{"formula": "zinc-blende InP", "sg": "F-43m", "case": "vacancy of P next to interstitial H, charge 0, C2v symmetry", "xc": "r²SCAN", "remark": "the cell may be too small; may depend on the cell's size and k-points", "⟨d(H–In)⟩ over 2 In neighbors of the defect H [Å]": 2.005, "net integrated spin magnetization [μB]": 0}